DFT results

* rhombohedral BiSc₃Te₂ (R3̄m, no. 166): r²SCAN+D4 net spin moment 0.00 Bohr magnetons per atom